formula  symmetry  case  method  remark  formation energy per atom [eV/atom]  measured
BN  -  sheet  PET-OMAD-S (machine-learned potential)  -  -1.4  -
BaSrZrSnO6  F-43m  -  PBE  -  -2.7  -
monoclinic Ti2TaSe6  #12  -  SCAN  doubtful: it includes the strain energy of another functional's geometry  -1.1  -
monoclinic W2VMoSe8  #10  -  rev-vdW-DF2  -  -0.4  -
CaPbSn2O6  Pmm2  -  r2SCAN  doubtful: it includes the strain energy of another functional's geometry  -2.0  -
Pb2MgIrO6  Fm-3m  -  MACE-MPA-0 (machine-learned potential)  -  -1.4  -
CaCu5-type Cu5Y  -  -  PBE  -  -0.2  -
orthorhombic V3NbC2N2  #25  -  r2SCAN  doubtful: it includes the strain energy of another functional's geometry  -0.8  -
Cu2MgSiS4  P-3m1  -  PBE  -  -0.4  -
ferroelectric lithium tantalate  -  starting from the monoclinic Cc structure  r2SCAN  doubtful: it includes the strain energy of another functional's geometry  -2.9  formation enthalpy = -1419.2 kJ/mol (hexagonal, 298 K)
tetragonal PbGe4S5  #139  -  PBEsol  -  -0.3  -
ScAl3O6  R3  -  SevenNet-l3i5 (machine-learned potential)  -  -3.1  -